DFT results

Formula & System & Functional & Remark & Thermochemical threshold E$_{th}$(0 K) [eV] \\
\hline
formation of the Ga(NCO)⁺/NCO⁻ ion pair in electron collisions with free Ga(NCO)$_{2}$ molecules & - & B2GP-PLYP-D3(BJ)//ωB97X-D3(BJ) & not checked against measurements & 8.36 \\
gas-phase ion-pair formation e⁻ + MoO(NMe2) → MoO⁺ + NMe2⁻ + e⁻ & - & r²SCAN-D4//ωB97X-D3(BJ) & not checked against measurements; a ground state's spin is unsure & 10.78 \\
dissociative electron ionisation of an isolated WO molecule (products: W, O⁺, 2 e⁻) & - & CCSD(T)//ωB97X-D3(BJ) & not checked against measurements; some of this molecule's thresholds have a large triples correction; includes a large, rough spin-orbit shift; a ground state's spin is unsure & 20.91 \\
gas-phase dissociative electron attachment e⁻ + Ru(EtCp)(dmpd) → Ru(dmpd)⁻ + EtCp & dmpd: 2,4-dimethylpentadienyl & r²SCAN-D4//ωB97X-D3(BJ) & not checked against measurements & 4.49 \\
gas-phase ion-pair formation e⁻ + SiMe2(SH) → SiMe2⁺ + SH⁻ + e⁻ & - & PBE0-D3(BJ)//ωB97X-D3(BJ) & not checked against measurements & 8.43 \\
gas-phase dissociative ionization e⁻ + MnMe → Mn⁺ + CH3 + 2 e⁻ & - & B2GP-PLYP-D3(BJ)//ωB97X-D3(BJ) & not checked against measurements; a ground state's spin is unsure & 8.58 \\
e + RuCl(NH$_{2}$) → NH$_{2}$ + RuCl+ + 2e (dissociative ionization, gas phase) & - & B2GP-PLYP-D3(BJ)//ωB97X-D3(BJ) & not checked against measurements & 11.23 \\
gas-phase dissociative ionization e⁻ + AcOMe → OAc + CH3⁺ + 2 e⁻ & parent molecule: methyl acetate & ωB97M-V//ωB97X-D3(BJ) & - & 13.51 \\
gas-phase dissociative electron attachment e⁻ + W(OMe) → W⁻ + OCH3 & - & r²SCAN-D4//ωB97X-D3(BJ) & not checked against measurements; includes a large, rough spin-orbit shift; a ground state's spin is unsure & 2.80 \\
e + Te(OH)$_{2}$ → OH + Te(OH)+ + 2e (dissociative ionization, gas phase) & - & B2GP-PLYP-D3(BJ)//ωB97X-D3(BJ) & not checked against measurements & 11.35 \\
e + GeCl$_{3}$(OCH$_{2}$CF$_{3}$) → OCH$_{2}$CF$_{3}$ + GeCl$_{3}$+ + 2e (dissociative ionization, gas phase) & - & ωB97M-V//ωB97X-D3(BJ) & not checked against measurements & 12.10 \\
gas-phase dissociative ionization e⁻ + InH2(OiPr) → InH2 + OiPr⁺ (rearranged) + 2 e⁻ & - & CCSD(T)//ωB97X-D3(BJ) & not checked against measurements & 9.20 \\
gas-phase dissociative ionization e⁻ + BH2(OSiMe3) → BH(OSiMe3) + H⁺ + 2 e⁻ & - & PBE0-D3(BJ)//ωB97X-D3(BJ) & not checked against measurements & 17.80 \\
capture of a free electron by vapor-phase BCl(NH$_{3}$) with dissociation to BCl⁻ + NH$_{3}$ & - & PBE0-D3(BJ)//ωB97X-D3(BJ) & not checked against measurements & 0.26 \\
the gas-phase dissociative electron attachment e⁻ + Mo(cod)(CO)3 → Mo(cod)(CO)2⁻ + CO & cod: 1,5-cyclooctadiene & r²SCAN-D4//ωB97X-D3(BJ) & not checked against measurements & 1.02 \\
gas-phase dissociative ionization e⁻ + InH2(SMe) → InH(SMe)⁺ + H + 2 e⁻ & - & PBE0-D3(BJ)//ωB97X-D3(BJ) & not checked against measurements & 9.56 \\